Calculated properties

compound; symmetry; case; functional; result
FeRuIr; Amm2; transition: Néel; PBE force theorem, Monte Carlo; T_N (magnetic force theorem) 584 K
RbSc(SO₄)₂; P3̄c1; -; r2SCAN; theoretical Eg (direct) 5.30 eV
TaMn2B4; Immm; -; PBE; "maximum on-site magnetic moment 1.86 Bohr magnetons; μ0M 0.74 T; magnitude of the spin polarisation P at the Fermi energy 31 %; energy by which FM order is favored over the best competing order 31 meV per magnetic atom"
zirconium monoarsenide; Fm3̄m; -; r2SCAN; magnetic moment per atom 0.0 μ_B/atom
RbMnCrS₂; Cccm; -; r2SCAN; "mass per unit volume 3.84 g cm⁻³; energy of cohesion 3.77 eV/atom"
K₂Na₂BeP₂; R3̄m; -; HSEsol; theoretical band gap 1.6 eV
Cr₃WO₆; R3; -; HSE06; mean atomic volume 10 Å3/atom
Ge₄TeSe₃; R3̄m; -; r2SCAN+rVV10; "mass per unit volume 5.44 g cm⁻³; formation energy with respect to competing phases 8 meV atom⁻¹; energy of cohesion 3.55 eV/atom"